[r2SCAN+rVV10] fluorinated (110) surface of rutile TiO₂ carrying 5.2 F/nm² in terminal positions and 5.2 F/nm² in bridging positions, etch step *TiF + HCl(g) → *TiF-Cl + H (on 1 F) (HCl splitting its H-Cl bond), 1.15 nm² surface cell (remark: sensitive to the slab's thickness; the path only exchanges a proton, and ends with the molecule whole; the surface is metastable, as it has a lower form): interatomic Ti-Cl distance in the activated complex (bond made by the reaction) = 2.65 Å, r(Cl-H) at the TS, bond broken = 1.50 Å, lower limit of the imaginary vibrational frequency at the transition state = 238 cm-1
[r2SCAN+rVV10] adsorbate-free Rh(111), reaction TiCl4 → TiCl3* + Cl* (dissociative adsorption), 0.99 nm² surface cell (remark: r2SCAN+rVV10's magnetism here may be an artefact): d(Ti–Cl) at the TS (bond cleaved) = 2.93 Å, lower limit of the transition-state imaginary frequency = 98 cm-1
[r2SCAN+rVV10] adsorbate-free Ru(0001), reaction TiCl4 → TiCl3* + Cl* (dissociative adsorption), 1.01 nm² surface cell (remark: other bonds change too; the saddle covers only a later part of the step): d(Ti–Cl) at the TS (bond cleaved) = 3.30 Å, lower limit of the transition-state imaginary frequency = 74 cm-1